Computed values

[PET-OMat-S (machine-learned potential)] AlInPSb (P3m1): bulk modulus B = 50 GPa
[GGA-PBE] cubic MoBaO3, at 20 gigapascals: average DOS within approximately ±0.2 eV of the Fermi level = 0.341 states/eV per atom